First-principles data

Q: What does HSE06 give for the (v_O + Zn_Sn) complex in rutile SnO2 (P4_2/mnm) (charge +1, spin 1/2, about Cs symmetry, nucleus: Sn with 6 O at 2.01 to 2.08 Å, 4.72 Å from the atom with the most spin) (remark: the isotropic part lacks core polarization)?
A: The smallest-magnitude ¹¹⁹Sn A-tensor principal component is 12.5 MHz, the ¹¹⁹Sn HFC tensor principal value (second largest in magnitude) is 12.5 MHz and the principal ¹¹⁹Sn hyperfine coupling constant of largest magnitude is 13.4 MHz.